Task: estimate the DFT-LDA result for trigonal CaGaGeH (P3m1, trigonal) ((0001) in-plane biaxial strain of +1%) (remark: without LO-TO splitting).
Answer: maximum zone-center phonon frequency (no LO-TO splitting) 1237 cm-1

Q: What does DFT (PBEsol) give for half-Heusler yttrium palladium bismuthide (remark: without LO-TO splitting)?
A: The maximum zone-center phonon frequency (no LO-TO splitting) is 163 cm-1.

Task: estimate the r2SCAN meta-GGA result for B19 TiPd (Pmma, orthorhombic) (under uniaxial strain of +4.5% in the [010] direction, other dimensions fixed) (remark: without LO-TO splitting).
Answer: maximum zone-center phonon frequency (no LO-TO splitting) 218 cm-1

Q: What does DFT (PBE) give for a sheet of In2Te3 (remark: without LO-TO splitting)?
A: The maximum zone-center phonon frequency (no LO-TO splitting) is 146 cm-1.